First-principles data

[r2SCAN with HSE06 band edges] calcium stannate (space group R-3, no. 148): Fermi-level limit for hole doping measured upward from the top of the valence band = 1.74 eV, n-type pinning energy below the conduction band minimum = 0.14 eV
[HSE06] HZO (space group Pc, no. 7), La_{Hf}-Sc_{Hf} associate, ordered alloy phase (remark: the host may rearrange around La_Hf–Sc_Hf(0)): E_b (La_{Hf}[0] + Sc_{Hf}[0] ⇌ (La_{Hf}–Sc_{Hf})[0], > 0 is attractive) = 1.07 eV
[r2SCAN] Cu0.492Rh0.508 (space group Fm-3m, no. 225), disordered solid solution: average Cu–Cu nearest-neighbor distance = 2.60 Å, mean separation between nearest-neighbor copper and rhodium atoms = 2.63 Å, average Rh–Rh nearest-neighbor distance = 2.64 Å
[HSE06] Ag2CuP4O12 (space group C2/c), (001) surface, ending in Ag (out of AgPO2) over O, O, P, O, PO2 (out of AgPO2), CuO2 and AgPO2, from the bulk band edges: E_vac − E_CBM = 3.5 eV
[r2SCAN+rVV10 with HSE06 band edges] Ba2YAlSe5 (space group P-1, no. 2), V_{Ba}, on the 2i (0.13, 0.48, 0.29) site (remark: further charges may be stable): number of unpaired electrons (q = +3) = 1, number of unpaired electrons (q = +2) = 0.00, number of unpaired electrons (q = -1) = 1, number of unpaired electrons (q = -2) = 0.00
[r2SCAN] (101) Ba3Sc2Cr2As2O5 surface (space group I4/mmm, no. 139), outermost layer ScO, subsurface O: workfunction = 3.4 eV
[r2SCAN with HSE06 band edges] TlPt2Se3 (space group P-3m1), P on Se's site: number of unpaired electrons (q = +1) = 0.00, number of unpaired electrons (q = 0) = 1, number of unpaired electrons (q = -1) = 0.00
[HSE06] Ag2ZnSiTe4 (space group I-4, no. 82), V_{Si} (remark: further charges may be stable): (+2/0) charge transition level above the VBM = 0.42 eV, (+2/0) charge transition level below the CBM = 1.14 eV, (0/−2) charge transition level above the VBM = 0.76 eV, (0/−2) charge transition level below the CBM = 0.80 eV, (−2/−3) charge transition level above the VBM = 1.14 eV, (−2/−3) charge transition level below the CBM = 0.42 eV
[r2SCAN with HSE06 band edges] Cu2Al2SeS3 (space group C2, no. 5), Al_{Cu}, at the chemical potential limit most favorable to the defect: charge-state +2 formation energy (E_F at the VB maximum) = -0.95 eV, charge-state +1 formation energy (E_F at the VB maximum) = 0.97 eV, charge-state 0 formation energy (E_F at the VB maximum) = 2.49 eV, charge-state -1 formation energy (E_F at the VB maximum) = 5.46 eV, charge-state -2 formation energy (E_F at the VB maximum) = 8.13 eV, charge-state -3 formation energy (E_F at the VB maximum) = 11.86 eV
[r2SCAN] (101) monoclinic silver antimony sulfide surface (space group C2/c, no. 15), outermost layer half a plane of Ag, subsurface S: mean in-plane tensile surface stress = 0.2 N/m
[r2SCAN+rVV10 with HSE06 band edges] Mo2SeS3 (space group P3m1), Ni on Mo's site, site 1b at 1/3 2/3 0.49, in the growth that favours it most: charge-state +2 formation energy (E_F at the VB maximum) = 3.19 eV, charge-state +1 formation energy (E_F at the VB maximum) = 2.68 eV, charge-state 0 formation energy (E_F at the VB maximum) = 2.84 eV, charge-state -1 formation energy (E_F at the VB maximum) = 3.56 eV, charge-state -2 formation energy (E_F at the VB maximum) = 4.74 eV
[HSE06] BaYAgSe3 (space group Cmcm), (011) surface, ending in Ag over Se, from the bulk band edges: E_vac − E_CBM = 3.6 eV